First-principles data

- SbI3Cl7F in P1, no. 1: PBE+D3(BJ) electron band mass 2.00 m_e
- α-GeSe in Pnma, no. 62, 2D sheet, 4L: r2SCAN+rVV10 (remark: doubtful) electron band mass 0.17 m_e
- Pb2SO in Pmc2_1, no. 26: rVV10 electron band mass 0.43 m_e
- ordered Cs0.25Rb0.75F in Pm-3m, no. 221: PBEsol electron band mass 0.45 m_e